Calculated properties

crystal	case	functional	remark	result
a-In–Ga–Zn–O with cation ratio In:Ga:Zn = 2:1:3	Ga atom (bonded to 4 O; 3.75 Å from the defect) at interstitial H (charge -1; as a hydroxyl; nearest metals In at 2.3 Å, In at 2.5 Å, Zn at 2.5 Å, Zn at 2.6 Å and Zn at 2.7 Å)	r2SCAN meta-GGA	such values missed their lab check; a learned potential made the glass; metals trap two of the electrons, and in HSE06 such forms are almost never as stable as charge +1	C_Q (e²qQ/h) of ⁷¹Ga 12.8 MHz; EFG asymmetry parameter η 0.26
Sc_Al + V_N complex at the (21-30)-plane 180° domain wall in wurtzite AlN	array of kinks spaced 2.5 cells apart on an IDB*, wall moves as the kinks move, defect of charge +1 with its members at (0.333, 0.667, 0) and (-0.333, 0.333, 0) of the non-polar parent cell, wall area 123 Å²/defect	LDA on r²SCAN+rVV10 geometries	not checked against measurements; uncorrected for its images' field, which can attract the wall	overall energy barrier for the domain wall to pass the defect, easier direction 1.814 eV; overall activation energy for the domain wall to cross the defect, harder direction 1.852 eV
a free-standing (100) film of 6 cation layers cut from polar orthorhombic (Pca21) Hf0.5Zr0.5O2	polar axis c, Hf and Zr in alternate planes, with 1 × (3 O replaced by 2 N) on each face per 26 Å² cell	HSE06 on r²SCAN+rVV10 geometries	not checked against measurements; the k-mesh can miss a band edge	depth of the conduction band minimum below the vacuum level of the positive polar face 3.28 eV
Si0.5Ge0.5(100)-p(2×2) (clean, buckled dimers)	recoil ejection of Si from the surface, kick along the outward normal to the Si atom, which has 3 Si-Ge and 1 Si-Si bonds to the surface and lies 1.55 Å below the highest atom, 1.22 nm² cell at 0 K, one trajectory after a recoil of 9.686 eV	r²SCAN molecular dynamics	-	spin moment inside the atomic spheres of the silicon at 6.72 fs 0.00 μ_B; spin moment inside the atomic spheres of the silicon at 14.07 fs 0.00 μ_B; spin moment inside the atomic spheres of the silicon at 20.79 fs 0.00 μ_B; spin moment inside the atomic spheres of the silicon at 29.3 fs 0.03 μ_B; spin moment inside the atomic spheres of the silicon at 38.2 fs 0.02 μ_B; spin moment inside the atomic spheres of the silicon at 49.73 fs 0.20 μ_B